ωB97M-V//PBE0-D3(BJ) gives the gas-phase reaction W2O4Cl4 → 2 WO2Cl2 (remark: not checked against measurements) a dissociation enthalpy at 298 K of 60.2 kJ/mol.

r²SCAN+rVV10 predicts that a free-standing (011) film of 8 cation layers cut from polar orthorhombic (Pca21) HfO2 (polar axis c, with 1 × (3 O replaced by 2 N) on each face per 37 Å² cell) (remark: not checked against measurements) has a mean bond length of N bound to 3 cations (at the polarization's positive face) of 2.13 Å, a mean Bader charge of N bound to 3 cations (at the polarization's positive face) of -1.75 e, a mean bond length of O bound to 3 cations (at the polarization's positive face) of 2.10 Å and a mean Bader charge of O bound to 3 cations (at the polarization's positive face) of -1.31 e.

rev-vdW-DF2 gives SiBr on Si-precovered (17.6 nm⁻²), Si-terminated C54-TiSi₂(111) (1.36 nm² cell) (remark: the surface itself rearranges; the layer rearranges into a lower form than its reference; the layer has a lower arrangement that the search missed; the search may have missed a lower arrangement of the layer) a shortest bond from adsorbate Si to surface Si of 2.35 Å and a Si-Br bond length within the adsorbate of 2.28 Å.

r²SCAN with HSE06 band edges predicts that Au on Zr's site in ZrO2 [Pca21] (remark: such peaks were too low in GaN) has an emission peak if radiative (hole capture at charge -2) of 1.99 eV.

r2SCAN meta-GGA predicts that a Zn atom (with a share of the trapped electrons; neighbours O at 1.92, 1.95 and 1.99 Å; nearest metal In at 2.68 Å; 1.59 Å from the defect) at an O vacancy (charge 0; the missing O was bonded to 1 In and 3 Zn; nearest metals Zn at 1.6 Å, In at 1.6 Å, Zn at 2.3 Å, Zn at 3.0 Å and Zn at 3.1 Å) in low-density a-InGaZnO₄ (ρ = 4.75 g/cm³) (remark: not checked against measurements; a learned potential made the glass; includes a lasting rearrangement of the glass; with the core hole its sign may differ) has an initial-state Zn 1s binding-energy shift (relative to its element's mean in the defect-free film) of 0.48 eV and an initial-state Zn 1s binding-energy shift (relative to the same atom without the defect) of 0.89 eV.

HSE06-D3//r²SCAN+rVV10 predicts that atomic Cl adsorbed on fluorinated anatase TiO2(101), with 5.2 terminal F and 5.2 bridging F per nm² (coverage 0.86 per nm²) (remark: not checked against measurements) has an adsorption energy (negative if bound) of -0.19 eV and an adsorption energy (against half a free Cl2 molecule) of 1.13 eV.

ωB97X-D3(BJ) predicts that gaseous HfCp2Cl⁺ (singlet, cation of: chlorobis(cyclopentadienyl)hafnium) has a zero-point energy of 4.689 eV.

LC-ωPBE-D3(BJ)/SMD//B3LYP-D4 gives the aqueous cleavage of the Si-O bond of Si(OSi(OH)3)2F-OSi(OH)3 (a cluster model of SiO2) by OH⁻ (3 further explicit waters, etchant at 1 mol/L, associative path) (remark: this method missed its lab check) a Gibbs energy of the reactant complex relative to the separated reactants (25 °C) of -47.3 kJ/mol, a Gibbs energy of the first transition state relative to the separated reactants (Si-O forms and H transfer, 25 °C) of 6.9 kJ/mol, a Gibbs energy of the intermediate relative to the separated reactants (adduct, 25 °C) of -34.5 kJ/mol, a Gibbs energy of the second transition state relative to the separated reactants (Si-O breaks, 25 °C) of -7.5 kJ/mol and a Gibbs energy of the product complex relative to the separated reactants (25 °C) of -36.7 kJ/mol.

optB88-vdW//r²SCAN+rVV10 predicts that the reaction [C5H9O2]* + HfCl4 → Cl* + [C5H9O2]HfCl3 at a full inhibitor layer of pivalic acid (bound by tBuCOOH + OH* → C5H9O2* + H2O; 2.8 per nm²) on amorphous SiO₂ with 4.1×10¹⁴ OH/cm² (1.45 nm² cell) (remark: not checked against measurements; a higher saddle may lie on the way; one patch of a glass that a learned potential made; the slab has a lower form) has a transition-state energy (relative to the separated reactants) of -0.08 eV and an activation barrier (from the adsorbed state) of 1.09 eV.

ωB97M-V//ωB97X-D3(BJ) predicts that the gas-phase formation of Al(SiH₃)Cl₂ and SiH₃Cl from AlCl₃ and Si₂H₆ by silylation (remark: not checked against measurements; part of the path wasn't followed, so the barrier may be higher) has an activation enthalpy at 298 K (from separated reactants, singlet path) of 112.7 kJ/mol.

RPBE//rev-vdW-DF2 predicts that the reaction Ni(tmeda)Cl2* → NiCl2* + tmeda* on Si-terminated NiSi2(111) (tmeda: tetramethylethylenediamine) (remark: this method puts whole depositions too far uphill; may be bound too weakly, as this method favours another spin) has a reaction energy (each species adsorbed separately) of -0.48 eV.

PBE0-D4//rev-vdW-DF2 predicts that solid Al(C8H19N2)Cl2 (C8H19N2 has SMILES CN(C)CC[N-]C(C)(C)C) (molecular crystal, space group P21, 2 formula units per primitive cell) (remark: the same calculation in rev-vdW-DF2 missed its lab check on differences between like compounds) has a static sublimation energy (no vibrations) of 101.9 kJ/mol, a sublimation enthalpy at 298 K (estimated as the static energy minus 2RT) of 96.9 kJ/mol and a D4 dispersion part of the static sublimation energy of 88.9 kJ/mol.

LAK on r²SCAN geometries gives a Zn atom (bonded to 4 O at 1.92 to 2.01 Å) in a-In–Ga–Zn–O with cation ratio In:Ga:Zn = 5:1:6 (defect-free, quenched sample 1) (remark: such values missed their lab check; a learned potential made the glass) a quadrupole coupling C_Q of ⁶⁷Zn of 17.2 MHz.

r2SCAN meta-GGA gives a Zn atom (bonded to 4 O; to 5 O without the defect; 2.58 Å from the defect) at an O vacancy holding one H (charge +1; as H on metal; the missing O was bonded to 2 Ga and 2 Zn; nearest metals Ga at 1.8 Å, Zn at 2.1 Å, Ga at 2.4 Å, Zn at 2.6 Å and Ga at 3.4 Å) in amorphous ternary oxide containing gallium and zinc in a mole ratio of 2 to 1 (remark: not checked against measurements; a learned potential made the glass; without the cell's charged background, about 0.2 eV higher per unit of positive charge; with the core hole its sign may differ) an initial-state Zn 1s binding-energy shift (relative to its element's mean in the defect-free film) of -0.56 eV and an initial-state Zn 1s binding-energy shift (relative to the same atom without the defect) of -0.13 eV.

r²SCAN ΔSCF on r²SCAN+rVV10 geometries predicts that a Hf atom (in C6H16HfN2; bonded to 2 N, and to 3 O of the surface) of the adsorbed product of the step O-H* + O-Hf(NEtMe)3* → (O)2Hf(NEtMe)2* + HNEtMe (earlier: Hf(NEtMe)4 binds at O-H and loses NEtMe as HNEtMe) on hydroxylated hexagonal La₂O₃(0001) (10.0 OH/nm²) (coverage 0.83 per nm²) (remark: not checked against measurements; one of several forms of this termination; the surface is metastable, as it has a lower form; the product may have lower forms; a little less sure, as it converged slowly; less sure for a transition metal in a compound) has a core-level Hf 4f7/2 binding-energy shift (relative to Hf bonded to 4 N in gaseous Hf(NEtMe)4) of -1.64 eV and a final-state (screening) part of the Hf 4f7/2 shift (relative to Hf bonded to 4 N in gaseous Hf(NEtMe)4) of -0.63 eV.

r²SCAN+rVV10 predicts that the 180° domain wall on (100) in tetragonal BaTiO3 (at -3% biaxial strain across the polar axis) (remark: not checked against measurements) has a wall energy of 33.1 mJ/m², a barrier for the whole wall to move one step of 168.9 mJ/m², a field that removes the barrier for the whole wall to move at 0 K of 9.0 MV/cm, a change in polarization across the wall of 107.1 μC/cm², an expansion across the wall of 2 pm and a largest Bloch-like polar displacement in the wall of 0.000 Å.

r2SCAN meta-GGA gives Rh (rhodium) [Fm-3m, no. 225] (in compression along [100], other stresses relaxed) a true compressive stress (at 0.8% compressive strain) of 2.67 GPa, a true compressive stress (at 2% compressive strain) of 6.69 GPa, a true compressive stress (at 4% compressive strain) of 13.3 GPa, a true compressive stress (at 6% compressive strain) of 19.5 GPa, a true compressive stress (at 8% compressive strain) of 25.1 GPa and a true compressive stress (at 10% compressive strain) of 29.6 GPa.

PBEsol ΔSCF on HSE06 geometries gives an O atom (bonded to 1 H at 0.97 Å and 2 Ga at 1.95 Å; bonded to the added H; 4.1 Å into the amorphous InGaZnO4 from the interface) at N on O's site with added H (charge +4; spin moment 2 μB; 2.6 Å into the amorphous InGaZnO4 from the interface) in a stack of amorphous InGaZnO₄ capped with amorphous SiO₂ (model no. 2) (remark: atoms' shifts narrowly missed their lab check; one small model of the interface; the mean of any spin-split line; includes a wider rearrangement of the stack) a core-level O 1s binding-energy shift (relative to the same atom without the defect) of 2.37 eV.

ωB97M(2)//PBE0-D3(BJ) predicts that the gas-phase reaction (CH3)2NNH2 → N(CH3)2 + NH2 (remark: not checked against measurements) has a reaction enthalpy at 298 K of 265.2 kJ/mol.

HSE06-D3(BJ) on r²SCAN+rVV10 geometries gives 5L-WSe₂ in the AbA BcB AbA CaC AcA configuration (sites lettered from the bottom, anions in capitals) (remark: not checked against measurements) an electrostatic potential step (vacuum above minus below) of 46.6 mV and an out-of-plane 2D polarization (positive upward) of 0.413 pC/m.

HSE06 (partly with r²SCAN force constants) + T-matrix and Boltzmann transport gives a W_{B} center in cubic boron phosphide (charge -1, no free-carrier scattering, 1e20 defects/cm³) (remark: the same calculation in r2SCAN missed its lab check on dopants that give free carriers; from a small supercell, whose images affect the defect strongly) a mean phonon-defect scattering rate (1.5 THz) of 1.8 ns⁻¹, a mean phonon-defect scattering rate (2 THz) of 9.4 ns⁻¹, a mean phonon-defect scattering rate (3 THz) of 820 ns⁻¹, a mean phonon-defect scattering rate (4 THz) of 140 ns⁻¹, a mean phonon-defect scattering rate (6 THz) of 88 ns⁻¹ and a mean phonon-defect scattering rate (8 THz) of 170 ns⁻¹.

RPBE//rev-vdW-DF2 gives the reaction AlH2(dmap)* → AlH2* + dmap* on Al/Ni-terminated NiAl(110) (dmap: 1-dimethylamino-2-propoxide) (remark: this method puts whole depositions too far uphill) a reaction energy (each species adsorbed separately) of 0.99 eV.

r²SCAN+rVV10 gives the etch step (*N)2SiF2 + HF(g) + NH3(g) → (*N)SiF3 + *NH + NH3(g) (HF breaking the Si-N back bond, with NH3 as the proton's relay; once the site has reacted with 1 HF; the site also has a dative bond to *NH2) on (0001) face of beta-Si₃N₄ carrying 6.0 OH and 6.0 NH groups per square nanometer (1.50 nm² cell) (remark: the saddle covers only a later part of the step; the surface is metastable, as it has a lower form) a zero-point correction to the transition-state energy (relative to the separated reactants) of 0.19 eV.

harmonic transition-state theory on rev-vdW-DF2 gives the reaction Mo(CH2CHCH2)Cp(CO)2* + H* → Mo(CH2CHCH2)(CO)2* + CpH* on Mo(110) precovered with 4.6 H per nm² (1.75 nm² cell) (remark: this method missed its lab check on clean surfaces' barriers; a bond is so stretched that an adsorbate may be little more than its pieces; an adsorbed state may be short-lived; the barrier may be far too high, as the path may not begin at the reactant's lowest pose; the barrier may be too low, as DFT didn't follow the whole path; DFT didn't follow the whole path; may be too fast, as any rise to the separated fragments isn't counted) a log10 of the forward rate constant in s⁻¹ (200 °C, per site at unit coverages) of -18.5, a log10 of the forward rate constant in s⁻¹ (300 °C, per site at unit coverages) of -12.9 and a log10 of the forward rate constant in s⁻¹ (400 °C, per site at unit coverages) of -9.0.

r²SCAN+rVV10 gives one fluorine atom on defect-free free-standing single-layer hexagonal BN (where it lands) a distance from the sheet's mid-plane of 1.79 Å, a Bader charge of F of -0.84 e, a magnetic moment in the PAW sphere of F of 0.03 μB, a shortest distance from the guest F to the sheet's B of 1.44 Å, a largest displacement of an atom of the sheet of 0.69 Å and a net spin moment of 1 μB.

B3LYP-D4/C-PCM gives the third transition state in the aqueous cleavage of the Si-Si bond of SiH(OSiH3)2-SiH3 (a cluster model of silicon's native oxide) by OH⁻ (3 further explicit waters, etchant at 1 mol/L, associative path; at this point: H transfer) a Si-Si distance (bond to the leaving group) of 4.109 Å and a magnitude of the imaginary frequency of 573 cm-1.

DFT (PBEsol) gives wurtzite ZnO alloyed with Li and Sc at 16.7% and 16.7% of the cation sites, respectively (stress-free, one quasi-random Zn32Li8Sc8O48 cell, single domain) (remark: not checked against measurements) an elastic constant C11 of 164 GPa, an elastic constant C12 of 103 GPa, an elastic constant C13 of 89 GPa, an elastic constant C33 of 117 GPa and an elastic constant C44 of 40 GPa.

transition-state theory with Eckart tunneling on ωB97M-V//ωB97X-D3(BJ) predicts that the gas-phase formation of W(SiH₃)Cl₄ and SiH₃Cl from WCl₅ and Si₂H₆ by silylation (remark: not checked against measurements; strong spin-orbit coupling is left out) has a log10 of the rate constant in cm³ molecule⁻¹ s⁻¹ (100 °C, high-pressure limit) of -31.3, a log10 of the rate constant in cm³ molecule⁻¹ s⁻¹ (200 °C, high-pressure limit) of -27.8, a log10 of the rate constant in cm³ molecule⁻¹ s⁻¹ (300 °C, high-pressure limit) of -25.4 and a log10 of the rate constant in cm³ molecule⁻¹ s⁻¹ (400 °C, high-pressure limit) of -23.8.

r²SCAN-D4/SMD//B3LYP-D4 gives the aqueous cleavage of the Si-O bond of Si(C2H5)(OH)2-OSiH3 (a cluster model of a low-k film or a silane's monolayer) by water (3 further explicit waters, in pure water, associative path) (remark: this method missed its lab check) a Gibbs energy of the reactant complex relative to the separated reactants (25 °C) of 8.5 kJ/mol, a Gibbs energy of the intermediate relative to the separated reactants (adduct, 25 °C) of 96.6 kJ/mol and a Gibbs energy of the product complex relative to the separated reactants (25 °C) of 23.0 kJ/mol.

B2GP-PLYP-D3(BJ)//ωB97X-D3(BJ) gives dissociative ionization of gaseous TaF₅(AsH₃) into TaF₄(AsH₃) + F⁺ + 2 e⁻ by electron impact (remark: not checked against measurements) a thermochemical threshold energy at 0 K of 23.58 eV.

r2SCAN meta-GGA predicts that B on Ga's site next to O on N's site in wurtzite GaN [P63mc] (charge +1) (remark: such values missed their lab check) has an initial-state N 1s binding-energy shift from the perfect crystal (mean over 3 atoms 2.1 Å from the defect's centre) of 0.83 eV, an initial-state N 1s binding-energy shift from the perfect crystal (mean over 2 atoms 3.9 Å from the defect's centre) of 0.31 eV and an initial-state N 1s binding-energy shift from the perfect crystal (mean over 2 atoms 4.2 Å from the defect's centre) of 0.28 eV.

optB88-vdW//rev-vdW-DF2 predicts that Si-terminated hexagonal MoSi₂(10-11) with adsorbed NH (remark: the same calculation in rev-vdW-DF2 missed its lab check) has a formation energy (against NH3(g) and H2(g)) of -0.73 eV.